1. Ti<sub>2</sub>AlC MAX phase (space group P6<sub>3</sub>/mmc), iridium substituting for aluminum, 1-in-8 replacement: PET-OMat-S (machine-learned potential) substitution energy E<sub>sub</sub> 0.21 eV
2. VNi2Al (space group P4/mmm), Pd substituting for Ni, 1 in 16: MACE-MPA-0 (machine-learned potential) substitution energy E<sub>sub</sub> -0.13 eV
3. Cu<sub>3</sub>NbS<sub>3</sub>Se (space group R3m), arsenic substituting for selenium, 1-in-4 replacement: rev-vdW-DF2 (remark: doubtful: it includes the strain energy of another functional's geometry) substitution energy E<sub>sub</sub> 1.71 eV
4. In3Al3As4Sb2 (space group P2), Mg substituting for In (next to 2 As and 2 Sb), 1 in 6: r2SCAN (remark: doubtful) substitution energy E<sub>sub</sub> 0.06 eV
5. ordered HfSSe<sub>0.75</sub>Te<sub>0.25</sub> (space group P3m1), arsenic substituting for sulfur (site 1 of 4), 1-in-12 replacement: TPSS (remark: doubtful: it includes the strain energy of another functional's geometry) substitution energy E<sub>sub</sub> 2.35 eV
6. BaLaAl2Ge2 (space group P-3m1), Ga substituting for Al, 1 in 8: r2SCAN substitution energy E<sub>sub</sub> -0.22 eV
7. Mg<sub>6</sub>LaIn<sub>2</sub> (space group P4/mmm), cadmium substituting for indium, 1-in-8 replacement: PBEsol substitution energy E<sub>sub</sub> 0.23 eV
8. CaMgAl<sub>4</sub> (space group F-43m), yttrium substituting for calcium, 1-in-8 replacement: vdW-DF-cx (remark: doubtful: it includes the strain energy of another functional's geometry) substitution energy E<sub>sub</sub> -0.53 eV
9. cadmium indate (CdIn<sub>2</sub>O<sub>4</sub>) (space group I4<sub>1</sub>/amd), niobium substituting for indium, 1-in-8 replacement: PBEsol (remark: doubtful) substitution energy E<sub>sub</sub> -1.51 eV
10. Ti4InSnC2 (space group P-6m2), Zn substituting for In, 1 in 4: r2SCAN+SOC (remark: doubtful: it includes the strain energy of another functional's geometry) substitution energy E<sub>sub</sub> 0.49 eV
11. BiTaO4 (space group Pnc2), Sb substituting for Bi, 1 in 4: r2SCAN substitution energy E<sub>sub</sub> 0.38 eV
12. Ir<sub>3</sub>Pt (space group P4/mmm), palladium substituting for platinum, 1-in-8 replacement: optB88-vdW (remark: doubtful: it includes the strain energy of another functional's geometry) substitution energy E<sub>sub</sub> 0.07 eV
13. Hg2Zn2SeTe3 (space group P-4m2), Cl substituting for Te (next to 2 Hg and 2 Zn), 1 in 12: r2SCAN substitution energy E<sub>sub</sub> -0.01 eV
14. InGa<sub>2</sub>As<sub>3</sub> (space group Pmm2), aluminum substituting for gallium (site 2 of 3), 1-in-8 replacement: LDA (remark: doubtful: it includes the strain energy of another functional's geometry) substitution energy E<sub>sub</sub> -0.28 eV
15. ordered InTe<sub>0.375</sub>Se<sub>0.375</sub>S<sub>0.25</sub> (space group Pm), zinc substituting for indium (site 7 of 8), 1-in-16 replacement: LDA (remark: doubtful: it includes the strain energy of another functional's geometry) substitution energy E<sub>sub</sub> 0.49 eV
16. MgNiAu<sub>6</sub> (space group P4/mmm), aluminum substituting for magnesium, 1-in-4 replacement: PET-OMat-S (machine-learned potential) substitution energy E<sub>sub</sub> 0.69 eV
17. ordered SnS<sub>0.5</sub>Se<sub>0.5</sub> (space group R3m), gallium substituting for tin (next to 3 S), 1-in-14 replacement: vdW-DF-cx (remark: doubtful: it includes the strain energy of another functional's geometry) substitution energy E<sub>sub</sub> 0.27 eV
18. Cs<sub>2</sub>LiPO<sub>4</sub> (space group Cmc2<sub>1</sub>), magnesium substituting for lithium, 1-in-4 replacement: HSE06 substitution energy E<sub>sub</sub> 1.74 eV
19. Mg<sub>2</sub>WRh<sub>3</sub> (space group P4/mmm), tin substituting for magnesium, 1-in-8 replacement: r2SCAN substitution energy E<sub>sub</sub> -0.67 eV
20. Pd<sub>5</sub>Ag<sub>2</sub>Te (space group I4mm), selenium substituting for tellurium, 1-in-4 replacement: PBEsol substitution energy E<sub>sub</sub> 0.60 eV
21. CoCu<sub>3</sub>Al<sub>4</sub> (space group P4/mmm), mercury substituting for aluminum (next to 6 Al and 8 Cu), 1-in-16 replacement: r2SCAN substitution energy E<sub>sub</sub> 0.88 eV
22. Hf4InSn (space group P4/mcc), Ta substituting for Hf, 1 in 16: r2SCAN substitution energy E<sub>sub</sub> 0.66 eV
23. ordered Ge<sub>0.75</sub>Si<sub>0.25</sub> (space group Pmc2<sub>1</sub>), gallium substituting for germanium (site 3 of 3), 1-in-24 replacement: PBEsol substitution energy E<sub>sub</sub> 0.27 eV
24. ordered In<sub>0.25</sub>Ga<sub>0.75</sub>S (space group R3m), zinc substituting for gallium (site 1 of 3), 1-in-12 replacement: PET-OMat-S+D3(BJ) (machine-learned potential) substitution energy E<sub>sub</sub> 0.63 eV
25. indium antimonide-I, titanium substituting for indium, 1-in-16 replacement: MACE-MPA-0 (machine-learned potential) substitution energy E<sub>sub</sub> 0.79 eV
26. Sc3InS6 (space group R3), Sb substituting for S (site 2 of 2), 1 in 24: LDA (remark: doubtful: it includes the strain energy of another functional's geometry) substitution energy E<sub>sub</sub> 3.36 eV
27. AlSiCN (space group P3m1), vanadium substituting for silicon, 1-in-18 replacement: LDA (remark: doubtful: it includes the strain energy of another functional's geometry) substitution energy E<sub>sub</sub> 2.40 eV
28. InAl<sub>6</sub>P<sub>4</sub>As<sub>3</sub> (space group R3m), sulfur substituting for phosphorus (site 3 of 4), 1-in-12 replacement: SOGGA (remark: doubtful: it includes the strain energy of another functional's geometry) substitution energy E<sub>sub</sub> 0.26 eV
29. Mg<sub>2</sub>Sc<sub>3</sub>Pt<sub>3</sub> (space group P6<sub>3</sub>/mcm), palladium substituting for platinum, 1-in-12 replacement: r2SCAN substitution energy E<sub>sub</sub> 0.92 eV
30. Cu2Sb-type manganese aluminum germanide (space group P4/nmm), iron substituting for germanium, 1-in-8 replacement: PET-OMat-S (machine-learned potential) substitution energy E<sub>sub</sub> 0.81 eV
31. tetragonal lanthanum vanadate, potassium substituting for lanthanum, 1-in-6 replacement: HSE06 (remark: doubtful) substitution energy E<sub>sub</sub> 11.28 eV
32. YCuO<sub>3</sub> (space group Pbcm), nitrogen substituting for oxygen (next to 2 Cu), 1-in-24 replacement: TM (remark: doubtful: it includes the strain energy of another functional's geometry) substitution energy E<sub>sub</sub> 4.06 eV